r²SCAN predicts that a Ga atom (bonded to 4 O and 1 H; to 4 O without the defect; 2.10 Å from the defect) at interstitial H (charge -1; as H on metal; nearest metals Ga at 1.6 Å, Ga at 2.1 Å, Ga at 3.0 Å, Ga at 3.1 Å and Zn at 3.3 Å) in amorphous Ga-Zn oxide (Ga:Zn = 5:1) (remark: such values missed their lab check; a learned potential made the glass; usually not the lowest form at this charge; includes a lasting rearrangement of the glass; the sign means little, as η is near 1) has a ⁷¹Ga QCC (C_Q) of -17.7 MHz and a quadrupole asymmetry parameter η of 0.97.
r²SCAN predicts that a Ga atom (bonded to 4 O; 3.81 Å from the defect) at an O vacancy (charge 0; the missing O was bonded to 2 In and 1 Ga; nearest metals Ga at 1.5 Å, In at 1.8 Å, In at 2.4 Å, Zn at 3.2 Å and Zn at 3.2 Å) in a-InGaZnO₄ (cooling rate 3 K/ps) (remark: such values missed their lab check; a learned potential made the glass) has a ⁷¹Ga QCC (C_Q) of 22.8 MHz and a quadrupole asymmetry parameter η of 0.58.